| compound | case | functional | remark | S binding energy at fixed charge state q = 0 (free-atom reference, positive = bound) [eV] | binding energy with respect to free atomic sulfur (positive if favorable) for a Fermi level at the Si0.75Ge0.25 valence band edge [eV] | S binding energy Eb (free-atom reference, positive if bound, EF at Si0.75Ge0.25 midgap) [eV] | binding energy with respect to free atomic sulfur for a Fermi level at the Si0.75Ge0.25 conduction-band edge (positive means favourable) [eV] |
|---|---|---|---|---|---|---|---|
| Si dangling bond (backed by three O) with added S near the interface of SiO2 on Si0.75Ge0.25(110) strained to Si | 4.3 angstroms inside the SiO2 (amorphous) from interface 2 | DFT (r2SCAN) | one site in one model; the site was built around H, so may be tight; a lower structure may be missing; not checked against measurements | 3.66 | 3.36 | 3.86 | 4.15 |